DFT results

Crystal	Space group	expt.	Method	Result
tin(IV) selenide (SnSe2)	P63/mmc	SnSe2 (trigonal, P-3m1): density = 6.01 g/cm³	PBE+D3(BJ)	mass per unit volume 6.266 g/cc; mean nearest-neighbour distance 2.814 Å; a-axis length 3.834 Å; c 11.52 Å; shortest distance between tin and a neighbouring atom 2.814 Å
RhPt2	P-3m1	-	PBEsol	mass per unit volume 18.79 g/cc; mean nearest-neighbour distance 2.708 Å; a-axis length 2.741 Å; c 6.696 Å; average distance from the Pt site to its 12 nearest neighbors 2.746 Å
HfWSe4	Pc	-	PBE	mass per unit volume 8.345 g/cc; mean nearest-neighbour distance 2.580 Å; a-axis length 6.407 Å; b-axis length 6.373 Å; c 6.726 Å; conventional unit cell angle β 100.6 °
Pb3SnO	Pm-3m	-	PBEsol	mass per unit volume 10.06 g/cc; mean nearest-neighbour distance 2.706 Å; a-axis length 4.998 Å; average distance from the Pb site to its 2 nearest neighbors 2.499 Å